compound; symmetry; system; functional; remark; electron work function [eV]; measured
(100) BaFe2P2 surface; No. 139; 7.6 Å thick film; DFT (LDA); doubtful; 4.2; -
C54 TiSi2; Fddd; (001) surface, 6.4 Å film; DFT (LDA); -; 4.0; TiSi2 (Fddd): work function 3.95 eV
TiW2CN2; P-6m2; (11-20) surface, 5.7 Å film; DFT (PBEsol); -; 4.4; -
(11-20) O3-NaTiO2 surface; No. 166; 4.5 Å thick film; DFT (PBE); -; 2.1; -
Mn2Co; Fmmm; (001) surface, 6.0 Å film; DFT (PBEsol); -; 5.1; -
(100) WPtPd surface; No. 44; 4.1 Å thick film; DFT (PBEsol); -; 5.0; -
(001) RuNiGeSi surface; No. 4; 14.1 Å thick film; DFT (PBE); -; 4.5; -
(0001) TaGeSi surface; No. 153; 6.6 Å thick film; DFT (PBEsol); -; 4.3; -